First-principles data

When a (100)-oriented surface of La2 Mg1 O6 Si1 in I4/m (thickness t = 8.0 Å) is calculated with hybrid DFT (HSE06), the specific surface energy is 1.13 J/m2. We ran DFT (r2SCAN) on a (11$\bar{2}$0)-oriented surface of epsilon-Fe2N-type W$_2$C (thickness t = 5.2 Å) and found that its work function φ is 3.93 eV. When W2C (phase not stated) is measured, the work function is 4.58 eV (thermionic emission). When CuPdAu$_{10}$ intermetallic in C2/m is calculated with optB86b-vdW (remark: doubtful: it includes the strain energy of another functional's geometry), the E$_{form}$ is -0.02 eV per atom. We ran MS-B86bl on LaPd$_4$Ge$_2$ (lanthanum palladium germanide) in P4$_2$/mnm and found that its near-Fermi-level density of states (DOS, window half-width ≈ 0.4 eV) is 0.539 states/eV per atom. We ran rMS-RPBEl on VIr$_5$ intermetallic in Cmmm (remark: doubtful: it includes the strain energy of another functional's geometry) and found that its E$_{form}$ is -0.35 eV per atom. We ran vdW-DF-cx on a (110)-oriented surface of wolframite-type ScTaO$_4$ (thickness t = 11.0 Å) and found that its E$_{vac}$ − E$_{VBM}$ is 6.63 eV. We ran r2SCAN+SOC on the (110) surface of LaTa2Ru3 in P4/mmm (8.9 Å film) and found that its near-Fermi-level density of states (DOS, window half-width ≈ 0.2 eV) is 0.934 states/eV per atom. We ran DFT-LDA on Cu substituting for Pd (10-fold site) in Pd5S2 in P-1 (1 in 20) (remark: doubtful: it includes the strain energy of another functional's geometry) and found that its substitutional energy is 0.17 eV. When a (010)-oriented surface of La$_3$Au$_2$Si$_4$ (lanthanum gold silicide) in C2/m (thickness t = 8.5 Å) is calculated with DFT (PBEsol), the work function φ is 3.58 eV. We ran TPSS on neutral $\mathrm{V_{Au}}$ (site 1 of 4) in Au$_4$Ga$_3$Sn$_3$ intermetallic in P3m1 (40-atom supercell, referenced to the pure elements) (remark: doubtful: it includes the strain energy of another functional's geometry) and found that its ΔE$_f$ is 0.36 eV. When a (100)-oriented surface of AgInS$_2$ (silver indium sulfide) in Pmn2$_1$ (thickness t = 10.3 Å) is calculated with DFT (r2SCAN), the calculated band gap is 1.14 eV. As measured, bulk AgInS2 (chalcopyrite, I-42d) has a band gap of 1.87 eV (300 K). When Pt$_2$CoPdNi$_{12}$ intermetallic in Fmm2 is calculated with EAM (force field), the V/N is 11.4 Å³/atom. We ran DFT (PBEsol) on $\mathrm{Ni_{Rh}}$ in Ba$_2$RuRhGe$_2$ (barium ruthenium rhodium germanide) in P$\bar{4}$m2 (1/4 substitution) and found that its a-axis length is 4.251 Å, its c-axis length is 8.465 Å, its mean distance between the dopant and its 4 nearest neighbours is 2.418 Å and its relative change in volume per atom is 0.108 %. When TaRu3B in Pm-3m is calculated with hybrid DFT (HSE06), the near-Fermi-level density of states (DOS, window half-width ≈ 0.4 eV) is 0.203 states/eV per atom. We ran DFT (r2SCAN) on the (001) surface of CaNiIn2 in Cmcm (15.0 Å film) and found that its work function φ is 4.15 eV. When N substituting for O in a sheet of SnO (5.56% N) is calculated with r2SCAN+rVV10, the near-Fermi-level density of states (DOS, window half-width ≈ 0.4 eV) is 0.142 states/eV per atom. When $\mathrm{Ta_{V}}$ in VNi$_3$Se$_4$ (vanadium nickel selenide) in P$\bar{4}$3m (1/4 substitution) is calculated with hybrid DFT (HSE06) (remark: doubtful: it includes the strain energy of another functional's geometry), the substitutional energy is -0.24 eV. When C substituting for N (site 2 of 2) in TaWN in P31m (1 in 9) is calculated with DFT-LDA (remark: doubtful: it includes the strain energy of another functional's geometry), the substitutional energy is 1.50 eV. When neutral $\mathrm{Hg_{S}}$ (next to 1 Hg and 3 Mg) in Mg$_2$Hg$_2$ZnS$_5$ (magnesium mercury zinc sulfide) in Cm (calculated in a cell of 30 atoms) is calculated with hybrid DFT (HSE06), the mean outward displacement of first-shell atoms from the defect site is -0.007 Å and the max. displacement of host atoms is 0.970 Å. When a (101) film of Ta5W4Zn (about 13 Å thick ({510} on the underlying cubic axes), with Hf for the outermost Ta) is calculated with DFT (PBEsol), the nearest-neighbor distance averaged over all atoms is 2.712 Å, the z$_{max}$ − z$_{min}$ of the atomic positions is 12.13 Å and the d$_{NN}$ between a substituted site and the rest of the film is 2.715 Å. We ran DFT (r2SCAN) on a (110)-oriented surface of KAgC$_2$ (potassium silver carbide) in P4/mmm (thickness t = 9.0 Å) and found that its E$_{vac}$ − E$_{VBM}$ is 5.26 eV. When Nb substituting for Ti in delta′-Ti2N in I41/amd (1 in 20) is calculated with DFT (r2SCAN), the a-axis length is 4.140 Å, the c-axis length is 8.849 Å, the mean distance between the dopant and its 3 nearest neighbours is 2.145 Å and the relative change in volume per atom is 0.508 %. We ran DFT-LDA on Sc$_2$MoSi$_2$ (scandium molybdenum silicide) in P4/mbm and found that its near-Fermi-level density of states (DOS, window half-width ≈ 0.2 eV) is 0.616 states/eV per atom. When Cd5 S6 Se1 Zn2 in R3m is calculated with optB88-vdW, the calculated width of the largest electronic gap close to E$_F$ is 0.976 eV and the calculated highest occupied to lowest unoccupied eigenvalue gap is 0.976 eV. When $\mathrm{Cd_{Mg}}$ in CaMg$_4$Sn$_3$ intermetallic in P4/mmm (Cd doping level: 12.5%) is calculated with DFT-LDA, the near-Fermi-level density of states (DOS, window half-width ≈ 0.4 eV) is 0.267 states/eV per atom. When a neutral K vacancy in K2PdF4 in P4/mmm (28-atom cell) is calculated with DFT (r2SCAN), the total spin magnetic moment of the cell is 1 μB and the max. atomic spin moment m$_s$ is 0.201 μB. We ran optB88-vdW on a neutral O interstitial in TiBr2I in Amm2 (32-atom cell, from the pure elements) (remark: doubtful: it includes the strain energy of another functional's geometry) and found that its ΔE$_f$ is -2.72 eV. We ran hybrid DFT (HSE06) on neutral $\mathrm{V_{Te}}$ (site 1 of 5) in Mo1 S3 Te5 W3 in P1 (calculated in a cell of 24 atoms) and found that its calculated width of the largest electronic gap close to E$_F$ is 0.230 eV and its calculated highest occupied to lowest unoccupied eigenvalue gap is 0.230 eV. When $\mathrm{Cd_{Ag}}$ (next to 8 Ag and 4 Sn) in Ag$_7$In$_2$Ga$_2$Sn intermetallic in Cmmm (1/14 substitution) is calculated with DFT (r2SCAN), the near-Fermi-level density of states (DOS, window half-width ≈ 0.4 eV) is 0.297 states/eV per atom. We ran DFT (r2SCAN) on a (010)-oriented surface of FeCo$_2$B (iron cobalt boride) in Pnma (thickness t = 16.3 Å) and found that its net magnetic moment μ is 1.42 Bohr magnetons per atom. We ran DFT (r2SCAN) on B1 N1 Zr2 in Cmcm and found that its V/N is 12.9 Å³/atom. We ran DFT (r2SCAN) on a (100)-oriented surface of Co$_2$Pd$_2$Ni$_5$ intermetallic in C2/m (thickness t = 20.5 Å) and found that its work function φ is 4.43 eV.